First-principles data

compound & system & method & remark & result \\
\hline
clean Si(001)-2×1 & reaction AsH2C(CH3)3(g) → AsHC(CH3)3* + H* (dissociative adsorption) at the two atoms of one dimer (bare Ge and bare Ge), 2.36 nm² cell & transition-state theory on r²SCAN+rVV10 & this method missed its lab check on barriers & log10 of the rate constant in s⁻¹ from the adsorbed state at 400 °C 7.5; log10 of the rate constant in s⁻¹ from the adsorbed state at 600 °C 8.7; log10 of the rate constant in s⁻¹ from the adsorbed state at 800 °C 9.5; log10 of the rate constant in s⁻¹ from the adsorbed state at 1000 °C 10.0 \\
hydroxylated HfO₂ (monoclinic) (1̄11), 2.3 terminal + 2.3 bridging OH/nm^2 & reaction O-Hf(NEtMe)3* → O-Hf(NEtMe)(NMeCHMe)* + HNEtMe (hydrogen transfer between ligands; following O-H* + Hf(NEtMe)4 → O-Hf(NEtMe)3* + HNEtMe; the grafted Hf is bonded to two O of the surface), lateral cell area of 1.31 nm² & transition-state theory on RPBE//r²SCAN+rVV10 & not checked against measurements; the products lie above the transition state & lg(k/s⁻¹), path start → TS, at 100 °C -4.0; lg(k/s⁻¹), path start → TS, at 200 °C -0.4; lg(k/s⁻¹), path start → TS, at 300 °C 2.0; lg(k/s⁻¹), path start → TS, at 400 °C 3.6 \\
W(110) with a terrace F density of 0.9 per nm² & etch step *WO + *F → WOF(g) (the W is an adatom, and takes F from the terrace), A = 1.13 nm² per surface cell & transition-state theory on rev-vdW-DF2//r²SCAN+rVV10 & not checked against measurements; the products lie above the transition state & log10[k(25 °C)/s⁻¹] for crossing the barrier -3.3; log10[k(250 °C)/s⁻¹] for crossing the barrier 3.7; log10[k(600 °C)/s⁻¹] for crossing the barrier 7.4 \\
clean Si₀.₇₅Ge₀.₂₅(001)-(2×1) strained to Si (−1.0%) & reaction Si2H6(g) → Si2H5* + H* (dissociative adsorption) at the two atoms of one dimer (bare Si and bare Si), lateral cell area of 2.36 nm² & transition-state theory on r²SCAN+rVV10 & this method missed its lab check on barriers; one random arrangement of the alloy & log10 of the rate constant in s⁻¹ from the adsorbed state at 800 °C 10.9; log10 of the rate constant in s⁻¹ from the adsorbed state at 1000 °C 11.0 \\
hydroxylated α-Al₂O₃(0001) surface (15.3 bridging OH nm⁻²) & reaction Ru(chd)(CO)3 → Ru(chd)(CO)2* + CO (neutral ligand's displacement; chd = 1,3-cyclohexadiene), lateral cell area of 1.37 nm² & transition-state theory on r²SCAN+rVV10 & not checked against measurements; a higher saddle may lie on the way; a lower path may exist; the saddle may be that of another motion & log10 of the rate constant in s⁻¹ from the adsorbed state at 100 °C -12.4; log10 of the rate constant in s⁻¹ from the adsorbed state at 200 °C -6.9; log10 of the rate constant in s⁻¹ from the adsorbed state at 300 °C -3.3; log10 of the rate constant in s⁻¹ from the adsorbed state at 400 °C -0.8 \\
otherwise clean GaAs(001)-β2(2×4) & reaction C2H5* → H* + C2H4(g) (β-hydride elimination; the group's β H atom goes to a surface As atom that is bonded to its site) at a threefold atom at the trench's edge and the dimer atom that it bears (Ga-C2H5 and bare As), 2.55 nm² cell & transition-state theory on rev-vdW-DF2//r²SCAN+rVV10 & not checked against measurements; the products lie above the transition state & lg(k/s⁻¹) at 400 °C 2.7; lg(k/s⁻¹) at 550 °C 4.6; lg(k/s⁻¹) at 700 °C 5.9 \\
clean (101) facet of anatase TiO₂ & reaction HfCl4 → HfCl3* + Cl* (dissociative adsorption), lateral cell area of 1.16 nm² & transition-state theory on rev-vdW-DF2//r²SCAN+rVV10 & r2SCAN+rVV10 missed its lab check on barriers; a higher saddle may lie on the way & log10 of the rate constant in s⁻¹ from the adsorbed state at 100 °C 2.4; log10 of the rate constant in s⁻¹ from the adsorbed state at 200 °C 4.8; log10 of the rate constant in s⁻¹ from the adsorbed state at 300 °C 6.3; log10 of the rate constant in s⁻¹ from the adsorbed state at 400 °C 7.4 \\
Si(100)-2×1 surface with one NH₂ and one H per dimer and all NH₂ groups aligned on one side of the row & reaction N-H* + ZrCl4 → N-ZrCl3* + HCl (first ligand exchange), lateral cell size 1.18 nm² & transition-state theory on HSE06-D3(BJ)//r²SCAN+rVV10 with a ωB97M-V cluster correction & r2SCAN+rVV10 missed its lab check on barriers; a higher saddle may lie on the way; the products lie above the transition state & log10 of the rate constant (s⁻¹) for reaction from the adsorbed state at 100 °C -5.3; log10 of the rate constant (s⁻¹) for reaction from the adsorbed state at 200 °C -1.6; log10 of the rate constant (s⁻¹) for reaction from the adsorbed state at 300 °C 0.8; log10 of the rate constant (s⁻¹) for reaction from the adsorbed state at 400 °C 2.4 \\